Calculated properties

Compound  System  Method  Remark  Result
SiO2(101) (α-cristobalite, 4.9 single silanols/nm²)  band of the free O-H stretch of hydrogen-bonded OH2 bonded to Mg (one mode per cell) at the reacting site before the step Mg-O-H* + Hf(NMe2)4 → Mg-O-Hf(NMe2)3* + HNMe2 (earlier: MgCp2 binds at O-H and loses Cp as CpH, then H2O replaces the grafted group's Cp with OH, releasing CpH), 1.6 nm² supercell  rev-vdW-DF2  such values missed their lab check in r2SCAN+rVV10; other bonds also changed, which the equation doesn't show  ν̃_harm 3709 1/cm
Si(111) covered with hydrogen except at the reacting site  band of the antisymmetric Si-H stretch of SiH3 bonded to Si (one mode per cell) at the reacting site after the step Si2H6(g) → Si2H5* + H* (at two neighbouring top atoms (bare Si and bare Si)), 1.2 nm² supercell  DFT-PBEsol  the product may have lower forms  ν̃_harm 2159 1/cm
hydroxylated α-Al2O3(0001), with 15.3 bridging OH per nm²  band of the bend of OH bonded to two Al (2 modes per cell) at the reacting site before the step O-H* + O-Hf(OH)3* → (O)2Hf(OH)2* + H2O (earlier: HfCl4 binds at O-H and loses Cl as HCl, then H2O replaces the grafted group's Cl with OH, releasing HCl (three times)), 1.4 nm² cell  r2SCAN+rVV10  such values missed their lab check in r2SCAN+rVV10  intensity-weighted centroid of the harmonic frequencies 986 1/cm; ν̃_harm with H replaced by ²H 743 1/cm
β-phase Si3N4 (0001) surface with areal densities of 6.0 NH2/nm² and 6.0 NH/nm²  band of the Si-N stretch of NH2 bonded to Si (mixed with the motion of the slab's own bonds; 2 modes per cell) at the reacting site after the step N-H* + RuCp2 → N-Ru(C5H5)* + CpH, 1.5 nm² supercell  HSE06-D3(BJ)  such values missed their lab check in r2SCAN+rVV10; the product may have lower forms  intensity-weighted centroid of the harmonic frequencies 877 1/cm